Simulation summary

Crystal, Case, Functional, Remark, Result
V_O defect in the interface region of a-Al2O3 on a-In3GaZn2O8, "2.4 Å into the amorphous In3GaZn2O8 from interface 2, total charge 0, reaction: the O vacancy + H2 → 2 H on its cations", HISS, one path at one site in one model; not checked against measurements, "forward energy barrier 1.68 eV; back-reaction barrier, Eb,rev 1.49 eV; energy change of the reaction (products minus reactants) 0.19 eV"
N(Al)2(Ga) dangling-bond defect near the interfaces of Si3N4 with the polar faces of Al0.25Ga0.75N, "0.8 Å into the Al0.25Ga0.75N from interface 2, the N face, (000-1), of Al0.25Ga0.75N against Si3N4, total charge 0, reaction: N• + H2 → N-H + H", HSE06, "one path at one site in one model; the released atom ends up bonded, not free; the start is hardly a minimum; not checked against measurements", forward energy barrier 0.01 eV